{"compound": "scheelite-type HoO4V", "method": "r2SCAN shifted to the HSE06 gap", "remark": "4f levels left out", "direct-transition absorption onset at α = 1 × 10⁴ cm⁻¹ [eV]": 4.47, "theoretical blueshift of the absorption onset from the bandgap [eV]": 0.15, "direct-transition absorption onset at α = 10 × 10⁴ cm⁻¹ [eV]": 4.76, "589 nm absorption coefficient due to k-conserving transitions [per μm]": 0.00, "limiting efficiency of a 0.5-micrometre-thick solar cell based on the direct absorption spectrum [%]": 0.0}
{"compound": "CCaFFrO3", "space_group": "P-62m", "method": "r2SCAN shifted to the HSE06 gap", "direct-transition absorption onset at α = 1 × 10⁴ cm⁻¹ [eV]": 7.55, "theoretical blueshift of the absorption onset from the bandgap [eV]": 1.43, "direct-transition absorption onset at α = 10 × 10⁴ cm⁻¹ [eV]": 8.04, "589 nm absorption coefficient due to k-conserving transitions [per μm]": 0.00, "limiting efficiency of a 0.5-micrometre-thick solar cell based on the direct absorption spectrum [%]": 0.0}
{"compound": "Li4CuWO6", "space_group": "C2", "method": "r2SCAN shifted to the HSE06 gap", "direct-transition absorption onset at α = 1 × 10⁴ cm⁻¹ [eV]": 3.49, "theoretical blueshift of the absorption onset from the bandgap [eV]": 0.09, "direct-transition absorption onset at α = 10 × 10⁴ cm⁻¹ [eV]": 4.72, "589 nm absorption coefficient due to k-conserving transitions [per μm]": 0.00, "limiting efficiency of a 0.5-micrometre-thick solar cell based on the direct absorption spectrum [%]": 0.7}
{"compound": "In2O6ScY", "space_group": "R3", "method": "r2SCAN shifted to the HSE06 gap", "direct-transition absorption onset at α = 1 × 10⁴ cm⁻¹ [eV]": 4.50, "theoretical blueshift of the absorption onset from the bandgap [eV]": 0.18, "direct-transition absorption onset at α = 10 × 10⁴ cm⁻¹ [eV]": 5.12, "589 nm absorption coefficient due to k-conserving transitions [per μm]": 0.00, "limiting efficiency of a 0.5-micrometre-thick solar cell based on the direct absorption spectrum [%]": 0.0}
{"compound": "AmBaF5", "space_group": "C2/c", "method": "r2SCAN shifted to the HSE06 gap", "direct-transition absorption onset at α = 1 × 10⁴ cm⁻¹ [eV]": 3.84, "theoretical blueshift of the absorption onset from the bandgap [eV]": 0.05, "direct-transition absorption onset at α = 10 × 10⁴ cm⁻¹ [eV]": 7.61, "589 nm absorption coefficient due to k-conserving transitions [per μm]": 0.00, "limiting efficiency of a 0.5-micrometre-thick solar cell based on the direct absorption spectrum [%]": 0.2}
{"compound": "C8H4F4N2O", "space_group": "P-1", "method": "r2SCAN+rVV10 shifted to the HSE06 gap", "direct-transition absorption onset at α = 1 × 10⁴ cm⁻¹ [eV]": 4.92, "theoretical blueshift of the absorption onset from the bandgap [eV]": 0.32, "direct-transition absorption onset at α = 10 × 10⁴ cm⁻¹ [eV]": 4.97, "589 nm absorption coefficient due to k-conserving transitions [per μm]": 0.00, "limiting efficiency of a 0.5-micrometre-thick solar cell based on the direct absorption spectrum [%]": 0.0}
{"compound": "BeGe2Na2O6", "space_group": "Fdd2", "method": "r2SCAN shifted to the HSE06 gap", "direct-transition absorption onset at α = 1 × 10⁴ cm⁻¹ [eV]": 5.81, "theoretical blueshift of the absorption onset from the bandgap [eV]": 0.38, "direct-transition absorption onset at α = 10 × 10⁴ cm⁻¹ [eV]": 6.41, "589 nm absorption coefficient due to k-conserving transitions [per μm]": 0.00, "limiting efficiency of a 0.5-micrometre-thick solar cell based on the direct absorption spectrum [%]": 0.0}
{"compound": "B-O5Ta2", "method": "r2SCAN shifted to the HSE06 gap", "direct-transition absorption onset at α = 1 × 10⁴ cm⁻¹ [eV]": 5.00, "theoretical blueshift of the absorption onset from the bandgap [eV]": 0.27, "direct-transition absorption onset at α = 10 × 10⁴ cm⁻¹ [eV]": 5.20, "589 nm absorption coefficient due to k-conserving transitions [per μm]": 0.00, "limiting efficiency of a 0.5-micrometre-thick solar cell based on the direct absorption spectrum [%]": 0.0}
{"compound": "FFeNaO4P", "space_group": "Pbcn", "method": "r2SCAN+U shifted to the HSE06 gap", "direct-transition absorption onset at α = 1 × 10⁴ cm⁻¹ [eV]": 3.79, "theoretical blueshift of the absorption onset from the bandgap [eV]": 0.01, "direct-transition absorption onset at α = 10 × 10⁴ cm⁻¹ [eV]": 4.00, "589 nm absorption coefficient due to k-conserving transitions [per μm]": 0.00, "limiting efficiency of a 0.5-micrometre-thick solar cell based on the direct absorption spectrum [%]": 0.3}
{"compound": "Br6KTl5", "space_group": "C2/m", "method": "r2SCAN+rVV10 shifted to the HSE06 gap", "direct-transition absorption onset at α = 1 × 10⁴ cm⁻¹ [eV]": 3.23, "theoretical blueshift of the absorption onset from the bandgap [eV]": 0.05, "direct-transition absorption onset at α = 10 × 10⁴ cm⁻¹ [eV]": 3.91, "589 nm absorption coefficient due to k-conserving transitions [per μm]": 0.00, "limiting efficiency of a 0.5-micrometre-thick solar cell based on the direct absorption spectrum [%]": 2.6}
{"compound": "CNaO5U", "space_group": "Pmn2_1", "method": "r2SCAN+U shifted to the HSE06 gap", "direct-transition absorption onset at α = 1 × 10⁴ cm⁻¹ [eV]": 4.99, "theoretical blueshift of the absorption onset from the bandgap [eV]": 1.54, "direct-transition absorption onset at α = 10 × 10⁴ cm⁻¹ [eV]": 6.85, "589 nm absorption coefficient due to k-conserving transitions [per μm]": 0.00, "limiting efficiency of a 0.5-micrometre-thick solar cell based on the direct absorption spectrum [%]": 0.1}
{"compound": "GdLaO7Zr2", "space_group": "Imma", "method": "r2SCAN shifted to the HSE06 gap", "direct-transition absorption onset at α = 1 × 10⁴ cm⁻¹ [eV]": 5.57, "theoretical blueshift of the absorption onset from the bandgap [eV]": 0.48, "direct-transition absorption onset at α = 10 × 10⁴ cm⁻¹ [eV]": 6.15, "589 nm absorption coefficient due to k-conserving transitions [per μm]": 0.00, "limiting efficiency of a 0.5-micrometre-thick solar cell based on the direct absorption spectrum [%]": 0.0}
{"compound": "KNbO5Si", "space_group": "C2/c", "method": "r2SCAN shifted to the HSE06 gap", "direct-transition absorption onset at α = 1 × 10⁴ cm⁻¹ [eV]": 4.46, "theoretical blueshift of the absorption onset from the bandgap [eV]": 0.16, "direct-transition absorption onset at α = 10 × 10⁴ cm⁻¹ [eV]": 4.81, "589 nm absorption coefficient due to k-conserving transitions [per μm]": 0.00, "limiting efficiency of a 0.5-micrometre-thick solar cell based on the direct absorption spectrum [%]": 0.0}
{"compound": "C9H15NO3", "space_group": "P2_1", "method": "r2SCAN+rVV10 shifted to the HSE06 gap", "direct-transition absorption onset at α = 1 × 10⁴ cm⁻¹ [eV]": 5.97, "theoretical blueshift of the absorption onset from the bandgap [eV]": 0.04, "direct-transition absorption onset at α = 10 × 10⁴ cm⁻¹ [eV]": 6.19, "589 nm absorption coefficient due to k-conserving transitions [per μm]": 0.00, "limiting efficiency of a 0.5-micrometre-thick solar cell based on the direct absorption spectrum [%]": 0.0}
{"compound": "HfO4Sn", "space_group": "Cmmm", "method": "r2SCAN shifted to the HSE06 gap", "direct-transition absorption onset at α = 1 × 10⁴ cm⁻¹ [eV]": 4.76, "theoretical blueshift of the absorption onset from the bandgap [eV]": 0.65, "direct-transition absorption onset at α = 10 × 10⁴ cm⁻¹ [eV]": 6.27, "589 nm absorption coefficient due to k-conserving transitions [per μm]": 0.00, "limiting efficiency of a 0.5-micrometre-thick solar cell based on the direct absorption spectrum [%]": 0.0}
{"compound": "o'-O5P2", "method": "r2SCAN+rVV10 shifted to the HSE06 gap", "direct-transition absorption onset at α = 1 × 10⁴ cm⁻¹ [eV]": 7.62, "theoretical blueshift of the absorption onset from the bandgap [eV]": 0.18, "direct-transition absorption onset at α = 10 × 10⁴ cm⁻¹ [eV]": 9.39, "589 nm absorption coefficient due to k-conserving transitions [per μm]": 0.00, "limiting efficiency of a 0.5-micrometre-thick solar cell based on the direct absorption spectrum [%]": 0.0}
{"compound": "Ac2C2N4O", "space_group": "C2/c", "method": "r2SCAN shifted to the HSE06 gap", "direct-transition absorption onset at α = 1 × 10⁴ cm⁻¹ [eV]": 5.13, "theoretical blueshift of the absorption onset from the bandgap [eV]": 0.29, "direct-transition absorption onset at α = 10 × 10⁴ cm⁻¹ [eV]": 5.42, "589 nm absorption coefficient due to k-conserving transitions [per μm]": 0.00, "limiting efficiency of a 0.5-micrometre-thick solar cell based on the direct absorption spectrum [%]": 0.0}
{"compound": "Nb2O5", "space_group": "P-1", "method": "r2SCAN shifted to the HSE06 gap", "direct-transition absorption onset at α = 1 × 10⁴ cm⁻¹ [eV]": 3.92, "theoretical blueshift of the absorption onset from the bandgap [eV]": 0.16, "direct-transition absorption onset at α = 10 × 10⁴ cm⁻¹ [eV]": 4.51, "589 nm absorption coefficient due to k-conserving transitions [per μm]": 0.00, "limiting efficiency of a 0.5-micrometre-thick solar cell based on the direct absorption spectrum [%]": 0.1}
{"compound": "C20H39N5O7", "space_group": "P1", "method": "r2SCAN+rVV10 shifted to the HSE06 gap", "direct-transition absorption onset at α = 1 × 10⁴ cm⁻¹ [eV]": 5.96, "theoretical blueshift of the absorption onset from the bandgap [eV]": 0.04, "direct-transition absorption onset at α = 10 × 10⁴ cm⁻¹ [eV]": 6.16, "589 nm absorption coefficient due to k-conserving transitions [per μm]": 0.00, "limiting efficiency of a 0.5-micrometre-thick solar cell based on the direct absorption spectrum [%]": 0.0}
{"compound": "NaO8PuS2", "space_group": "I-4", "method": "r2SCAN shifted to the HSE06 gap", "direct-transition absorption onset at α = 1 × 10⁴ cm⁻¹ [eV]": 3.62, "theoretical blueshift of the absorption onset from the bandgap [eV]": 0.07, "direct-transition absorption onset at α = 10 × 10⁴ cm⁻¹ [eV]": 6.66, "589 nm absorption coefficient due to k-conserving transitions [per μm]": 0.00, "limiting efficiency of a 0.5-micrometre-thick solar cell based on the direct absorption spectrum [%]": 0.6}
{"compound": "ClCuLaNb2O7", "space_group": "Pbam", "method": "r2SCAN shifted to the HSE06 gap", "direct-transition absorption onset at α = 1 × 10⁴ cm⁻¹ [eV]": 3.35, "theoretical blueshift of the absorption onset from the bandgap [eV]": 0.49, "direct-transition absorption onset at α = 10 × 10⁴ cm⁻¹ [eV]": 3.44, "589 nm absorption coefficient due to k-conserving transitions [per μm]": 0.00, "limiting efficiency of a 0.5-micrometre-thick solar cell based on the direct absorption spectrum [%]": 1.9}
{"compound": "K3(B12H12)Br", "space_group": "R-3m", "method": "r2SCAN shifted to the HSE06 gap", "direct-transition absorption onset at α = 1 × 10⁴ cm⁻¹ [eV]": 6.38, "theoretical blueshift of the absorption onset from the bandgap [eV]": 0.20, "direct-transition absorption onset at α = 10 × 10⁴ cm⁻¹ [eV]": 7.17, "589 nm absorption coefficient due to k-conserving transitions [per μm]": 0.00, "limiting efficiency of a 0.5-micrometre-thick solar cell based on the direct absorption spectrum [%]": 0.0}
{"compound": "CdI2-type Br2Co", "method": "r2SCAN+U+rVV10 shifted to the HSE06 gap", "direct-transition absorption onset at α = 1 × 10⁴ cm⁻¹ [eV]": 3.87, "theoretical blueshift of the absorption onset from the bandgap [eV]": 0.33, "direct-transition absorption onset at α = 10 × 10⁴ cm⁻¹ [eV]": 4.10, "589 nm absorption coefficient due to k-conserving transitions [per μm]": 0.00, "limiting efficiency of a 0.5-micrometre-thick solar cell based on the direct absorption spectrum [%]": 0.2}
{"compound": "C26H36CoN2O14", "space_group": "P-1", "method": "r2SCAN+rVV10 shifted to the HSE06 gap", "direct-transition absorption onset at α = 1 × 10⁴ cm⁻¹ [eV]": 5.84, "theoretical blueshift of the absorption onset from the bandgap [eV]": 1.33, "direct-transition absorption onset at α = 10 × 10⁴ cm⁻¹ [eV]": 6.27, "589 nm absorption coefficient due to k-conserving transitions [per μm]": 0.00, "limiting efficiency of a 0.5-micrometre-thick solar cell based on the direct absorption spectrum [%]": 0.0}